First-principles data

Within HSE06 hybrid DFT, the (001) face of In2Ca4O (I41/amd) (20.5 Å film) is found to have a DOS near E_F (about ±0.2 eV) of 0.483 states/eV per atom.

Within r2SCAN meta-GGA, Mg4Sn3 (Immm) is found to have a mean atomic volume of 23.3 Å3/atom.

A neutral P-on-As antisite (next to 3 Ga and 1 In) in In3Ga2P2As3 (Cm) (30-atom cell, from the pure elements) was studied in HSE06 hybrid DFT, where its E_f equals 0.03 eV.

Within PBE0@PBE, the (100) face of Li2CN2 (I4/mmm) (3.7 Å film) is found to have a calculated minimum direct band gap of 5.184 eV.

Within MACE-MPA-0 (machine-learned potential), FeCo2Ni (P3m1) is found to have an enthalpy of formation of 0.04 eV/atom.

Hafnium substituting for magnesium (Hf_{Mg}) in akimotoite (MgSiO3) (1 in 14) was studied in LMBJ, where its calculated largest energy gap near the Fermi level equals 6.754 eV and its calculated electronic gap between occupied and empty levels equals 1.078 eV. As measured, undoped MgSiO3 (enstatite, Pbca) has a band gap of 8.8 eV (300 K, normal-incidence specular reflectance).

Within HSE06 hybrid DFT, the (001) face of IrFe2 (C2/m) (5.8 Å film) is found to have a magnetization M of 2.54 μB/atom.

Within r2SCAN meta-GGA, the (100) surface of Y2Ni2Sn (P4/mbm) (7.3 Å film) is found to have an E_vac − E_F of 3.10 eV.

Lithium substituting for copper (Li_{Cu}) in L12 ZnCu3 (1 in 24) was studied in DFT (PBEsol), where its substitution energy E_sub equals -0.14 eV.

Within HSE06 hybrid DFT, neutral antisite indium on the gallium sublattice (In_{Ga}) (site 2 of 3) in AlGa3In4Sb8 (Cm) (32-atom cell) is found to have a calculated largest energy gap near the Fermi level of 0.332 eV and a calculated electronic gap between occupied and empty levels of 0.332 eV.

Silver substituting for germanium (Ag_{Ge}) in α-GeTe (R3m) (1 in 16) was studied in WC (remark: doubtful: it includes the strain energy of another functional's geometry), where its substitution energy E_sub equals 0.40 eV.

Cd4MgS3Se2 (Cm) was studied in DFT (PBEsol), where its mean atomic volume equals 25.5 Å3/atom.

Within r²SCAN+SOC, the (110) face of AgAu4Nb (P4/mmm) (4.1 Å film) (remark: doubtful: it includes the strain energy of another functional's geometry) is found to have an E_surf of 1.33 J m⁻².

Within OFR2, a neutral C vacancy in Ta5VCN5 (P3m1) (48-atom cell) is found to have a DOS near E_F (about ±0.4 eV) of 0.243 states/eV per atom.

The (010) face of AlZr2Si2 (C2/c) (7.8 Å film) was studied in HSE06 hybrid DFT (remark: doubtful: it includes the strain energy of another functional's geometry), where its E_surf equals 1.77 J m⁻².

A neutral Ge vacancy in Y4Pd3Ge (Pmm2) (32-atom cell, from the pure elements) was studied in r2SCAN meta-GGA, where its E_f equals 2.15 eV.